Task: estimate the PBEsol result for a film, in (10-11) orientation, of IrRh2In4 (film thickness ~8 Å, plane indexed on the ordered lattice).
Answer: N(E) within ~0.2 eV of E_F 0.645 states/eV per atom

Q: What does r2SCAN give for the (010) surface of Cu2CdSiSe3Te (Cm) (4.1 Å film)?
A: The conduction band minimum below the vacuum level is 3.97 eV.

Q: What does LDA give for the (110) surface of Ti3Al7 (C2/m) (3.7 Å film)?
A: The electron work function is 4.27 eV.

Task: estimate the PBEsol result for Ru2Ni3Cu2 (R-3m).
Answer: N(E) within ~0.2 eV of E_F 1.276 states/eV per atom, near-E_F spin polarization -44.52 %, Voigt–Reuss–Hill shear modulus 92.79 GPa, VRH Young's modulus 244.8 GPa, second-order elastic constant C11 379.5 GPa and second-order elastic constant C12 183.3 GPa

Task: estimate the HSE06+D3(BJ) result for a two-dimensional structure of TaW2S3Se3 (Cm) (3 monolayers) (remark: doubtful).
Answer: electron work function 5.41 eV

Task: estimate the PBEsol+DMFT result for the (1 1 0) facet of IrCo2Ni2Al5 (P4mm) (thickness t = 4.1 Å).
Answer: highest long-lived on-site d-electron moment in the paramagnetic (PM) phase 0.823 μB, instantaneous d-shell moment (maximum over sites) 1.514 μB and quasiparticle mass enhancement 2.415

Task: estimate the vdW-DF-cx result for CsRbV2N4 (F-43m).
Answer: Debye temperature derived from elastic moduli 393.3 K

Q: What does PET-OMAD-S (machine-learned potential) give for Nb5Ru6Pt (Immm)?
A: The formation energy is -0.26 eV per atom.

Task: estimate the PET-OMat-S (machine-learned potential) result for CsCuBi2S4 (Cmcm).
Answer: Voigt–Reuss–Hill shear modulus 17.97 GPa, VRH Young's modulus 47.08 GPa and Hill-averaged Poisson ratio 0.310

Q: What does LDA give for Ba8Mg4AsO11 (C2) (remark: doubtful: the moment doesn't fit the electron count, so bands are partly filled on this k-mesh)?
A: The largest local magnetic moment (spin contribution) is 0.153 μB.

Q: What does MACE-MPA-0 (machine-learned potential) give for neutral arsenic on the gallium site in InGa2AlAs4 (C2/m) (supercell size: 32 atoms, reference: pure elements)?
A: The formation energy E_f is 0.41 eV.

Task: estimate the r2SCAN result for niobium on the palladium site in δ-Pd2Al3 (sublattice concentration 1/18).
Answer: length of lattice vector a 4.230 Å, length of lattice vector c 5.200 Å, average distance from the impurity site to the 11 nearest atoms 2.755 Å and relative variation of the volume per atom 1.332 %

Task: estimate the HSE06 result for the (0 1 0) facet of InGa2Al2P5 (Cm) (thickness t = 5.9 Å).
Answer: conduction band minimum below the vacuum level 4.76 eV

Q: What does BEEF-vdW give for HfZr2TiN4 (I-4m2)?
A: The N(E) within ~0.4 eV of E_F is 0.419 states/eV per atom.

Q: What does r2SCAN+rVV10 give for ZrWS3Se (Pm)?
A: The length of lattice vector a is 5.994 Å, the b lattice parameter is 3.438 Å, the length of lattice vector c is 6.001 Å, the crystal density is 6.046 g/cm3, the nearest-neighbor distance averaged over all atoms is 2.477 Å and the average distance from W to its 6 nearest neighbors is 2.464 Å.

Q: What does SevenNet-l3i5 (machine-learned potential) give for CoPt2Ni4 (R3m)?
A: The Voigt–Reuss–Hill shear modulus is 72.32 GPa, the VRH Young's modulus is 195.9 GPa, the second-order elastic constant C11 is 343.1 GPa, the second-order elastic constant C12 is 179.5 GPa, the second-order elastic constant C13 is 153.1 GPa and the second-order elastic constant C33 is 362.4 GPa.

Task: estimate the PBEsol result for the (11-20) facet of CaAuSb (P6_3mc) (thickness t = 7.0 Å).
Answer: conduction band minimum below the vacuum level 3.84 eV

Q: What does MACE-MPA-0 (machine-learned potential) give for SnSi2O6 (C222) (remark: doubtful: the cell and its end members may not have kept one structure)?
A: The SiO2–SnO2 mixing energy (P6222 endmembers as reference) is 6.709 meV per atom.

Q: What does PBEsol give for gallium on the platinum site (site 2 of 3) in Ca2Pt4ZnSi3 (P-4m2) (sublattice concentration 1/16) (remark: doubtful)?
A: The energy of substitution is 1.11 eV.

Q: What does r2SCAN+D3(BJ)-ATM give for neutral boron in an interstitial position in Mg2PtPd3 (Cmmm) (36-atom supercell)?
A: The N(E) within ~0.4 eV of E_F is 0.402 states/eV per atom.

Task: estimate the OFR2 result for phosphorus on the nitrogen site (site 4 of 4) in TaNb2N3 (P-3m1) (sublattice concentration 1/24).
Answer: N(E) within ~0.4 eV of E_F 0.217 states/eV per atom

Q: What does HSE06 give for a neutral silicon vacancy defect in Y2SiSe (P4/mmm) (32-atom supercell)?
A: The N(E) within ~0.4 eV of E_F is 0.241 states/eV per atom.

Q: What does PET-OMAD-S+D3(BJ) (machine-learned potential) give for a neutral arsenic vacancy defect (site 2 of 8) in ordered In0.75Al0.25As (Pm) (supercell size: 32 atoms, reference: pure elements)?
A: The formation energy E_f is 1.91 eV.

Q: What does PET-OMat-S (machine-learned potential) give for gallium on the indium site in Mg3Pd4In2 (P-3m1) (sublattice concentration 1/8)?
A: The energy of substitution is -0.12 eV.

Q: What does MACE-MPA-0 (machine-learned potential) give for V9Te5Se3 (P1)?
A: The Debye temperature derived from elastic moduli is 260.6 K.

Task: estimate the HLE17 result for the (0 1 0) facet of TbH2O2Cl (P2_1/m) (thickness t = 3.6 Å) (remark: not the ground state).
Answer: total magnetic moment per atom 1.00 μB per atom

Q: What does HISS give for the (1 0 0) facet of Y4Ru3Ni (I4/mmm) (thickness t = 11.9 Å) (remark: doubtful: it includes the strain energy of another functional's geometry)?
A: The surface energy σ is 1.68 J/m².

Q: What does PBEsol+DMFT give for NiRu2Cu2Al5 (Cm)?
A: The highest long-lived on-site d-electron moment in the paramagnetic (PM) phase is 0.086 μB, the instantaneous d-shell moment (maximum over sites) is 1.390 μB and the quasiparticle mass enhancement is 1.129.

Task: estimate the rev-vdW-DF2 result for a two-dimensional structure of BiSbS2I2 (Pmn2_1) (2 monolayers).
Answer: m_e* 0.30 mₑ

Task: estimate the BLYP result for Ge substituting for Bi in Na2TaBiO6 (R3) (1 in 4) (remark: doubtful).
Answer: total spin magnetic moment of the cell 0.333 μB and largest local magnetic moment (spin contribution) 0.033 μB

Task: estimate the MACE-MPA-0 (machine-learned potential) result for copper on the platinum site (site 1 of 2) in Ba6Pt2PdAu (R3) (sublattice concentration 1/6).
Answer: energy of substitution 1.75 eV

Q: What does optB86b-vdW give for ZrSnSe4 (P2_1/m) (remark: doubtful: it includes the strain energy of another functional's geometry)?
A: The formation energy is -0.82 eV per atom.